Simulation summary

Within rev-vdW-DF2, the band of the umbrella of SiH3 bonded to Si (one mode per cell) at the reacting site after the step Si2H6(g) → Si2H5* + H* (at an adatom and the nearest rest atom (bare Si and bare Si)) on clean Si(111)-2×2 with adatoms (1.5 nm² surface cell) (remark: not checked against measurements; the product may have lower forms) is found to have an IR intensity per cell with the field normal to the surface of 15 km/mol.